Computed values

We ran r²SCAN+SOC on a neutral vacancy on the copper sublattice (VCu) (site 3 of 5) in InCu10La (Pmmm) (24-atom simulation cell) and found that its N(E) within ~0.4 eV of E_F is 0.391 states/eV per atom.
When SnAlV6 (Pm-3) is calculated with WC, the N(E) within ~0.4 eV of E_F is 1.427 states/eV per atom.
We ran r²SCAN+SOC on IrCa4 (Pm-3m) and found that its N(E) within ~0.4 eV of E_F is 0.620 states/eV per atom.
When a silver-on-magnesium substitution (AgMg) (site 5 of 7) in AlZrMg14 (Amm2) (sublattice concentration 1/28) is calculated with HISS, the N(E) within ~0.4 eV of E_F is 0.363 states/eV per atom.
When a gallium-on-silicon substitution (GaSi) in Sr5Ge2Si (I4/mcm) (sublattice concentration 1/4) is calculated with HSE03, the N(E) within ~0.4 eV of E_F is 0.527 states/eV per atom.
We ran MN15-L on fluorite-type In2Au and found that its N(E) within ~0.4 eV of E_F is 0.313 states/eV per atom.
We ran HSE06 on a ruthenium-on-cobalt substitution (RuCo) in Al3CoTi2 (P63/mmc) (x_Ru = 16.7%) and found that its N(E) within ~0.4 eV of E_F is 0.356 states/eV per atom, its spin polarization near the Fermi level is 0.68 %, its total spin moment m_s of the cell is 19.08 μ_B and its maximum spin magnetic moment on a single atom is 1.669 μ_B.
We ran r²SCAN+SOC on Ni substituting for Pt in B20 PtAl (P213) (1 in 32) (remark: doubtful) and found that its N(E) within ~0.4 eV of E_F is 0.191 states/eV per atom.
We ran r2SCAN on Au4Y4Si3Ge (Cm) (remark: doubtful: the average over energy may be far from the value at the Fermi level itself, and can even change the other way) and found that its N(E) within ~0.4 eV of E_F is 0.367 states/eV per atom.
When neutral hydrogen at an interstitial site (H_i) in GaIr2 (P2/m) (24-atom simulation cell) is calculated with HSE06, the N(E) within ~0.4 eV of E_F is 0.331 states/eV per atom.
When Ca8Sb5Te (I-4) is calculated with BEEF-vdW, the N(E) within ~0.4 eV of E_F is 0.490 states/eV per atom.
When a silicon-on-aluminum substitution (SiAl) (site 1 of 3) in Al5Ag (P-3m1) (sublattice concentration 1/20) is calculated with TM, the N(E) within ~0.4 eV of E_F is 0.385 states/eV per atom.